Computed values

LaRhGa [P4/nmm], (100) surface, 8.6 Å film by DFT-PBEsol => DOS within ~0.2 eV of E_F 0.729 states/eV per atom
Ba₇F₁₂Cl₂ [P6̄, hexagonal], neutral missing fluorine atom (v_{F}) (next to 4 Ba and 5 F), supercell size: 42 atoms by hybrid DFT (HSE06) => computed largest energy gap near the Fermi level 5.470 eV, computed ε(lowest unoccupied) − ε(highest occupied) 1.343 eV, total spin moment m_s of the cell 1 μ_B, largest atomic spin magnetic moment 0.041 μ_B
VS (vanadium sulfide) [P6̄m2, hexagonal], (112̄0) surface plane, 7.8 Å thick by DFT (r2SCAN) (remark: doubtful) => DOS within ~0.2 eV of E_F 0.392 states/eV per atom, spin polarization ratio near the Fermi energy 5.55 %, largest atomic spin magnetic moment 2.063 μ_B
TaPt₈ intermetallic [I4/mmm, tetragonal], (001) surface plane, 3.9 Å thick by DFT (r2SCAN) => nearest-neighbor distance averaged over all atoms 2.624 angstrom, vertical distance between the film's topmost and bottommost nuclei 2.357 angstrom, separation of the closest pair of atoms 2.623 angstrom
Ca2CdAsSb [Cmc21] by hybrid DFT (HSE06) => formation energy per atom -0.98 eV atom⁻¹
Ba₂InTe₄ (barium indium telluride) [P2₁/m, monoclinic] by DFT (r2SCAN) => DOS within ~0.4 eV of E_F 0.075 states/eV per atom
Bi₂Sb₂STe₅ [P2/m, monoclinic] by HSE06+D3 => computed E_g (direct) 0.470 eV, harmonic mean of the directional hole effective masses 0.127 m_e
ScBi2SbSe6 [Cm] by rVV10 => lowest zone-center optical phonon frequency (negative if imaginary) 42.34 cm-1
CsC2O2 [C2/m], N substituting for C, 1 in 16 by DFT (LDA) => total spin moment m_s of the cell 1 μ_B, largest atomic spin magnetic moment 0.215 μ_B
PuOsB₂ (plutonium osmium boride) [Pnma, orthorhombic], plutonium-site tungsten (W_{Pu}), substituted fraction x = 1/8 by DFT (r2SCAN) (remark: doubtful: it includes the strain energy of another functional's geometry) => substitution energy E_sub 2.67 eV
Zr₃TaC₂N₂ [R3̄m, rhombohedral], (112̄0) surface plane, 4.8 Å thick by hybrid DFT (HSE06) => vacuum work function 3.20 eV
In6SnP4As2Sb [C2], far pair by BEEF-vdW => computed ε(lowest unoccupied) − ε(highest occupied) 0.000 eV
La₂PtCu₃Al₄ intermetallic [C222, orthorhombic], aluminum-site mercury (Hg_{Al}) (site 2 of 3), substituted fraction x = 1/12 by PET-OMat-S (machine-learned potential) => substitution energy E_sub 0.70 eV
CaCo₂Si₂ (calcium cobalt silicide), (100) film, thickness: approx. 10 Å by hybrid DFT (HSE06) => vacuum work function 4.04 eV
Cs₂InCrI₃Cl₃ [Fmm2, orthorhombic] by PBEsol+DMFT => long-time d-shell moment in the paramagnet (maximum over sites) 3.322 μ_B, max. d-shell μ_inst 3.493 μ_B
ZrNi₅As (zirconium nickel arsenide) [P4/mmm, tetragonal], neutral missing arsenic atom (v_{As}), supercell size: 28 atoms by DFT (r2SCAN) => average outward displacement of the defect's nearest neighbors -0.052 angstrom, maximum host-atom displacement 0.056 angstrom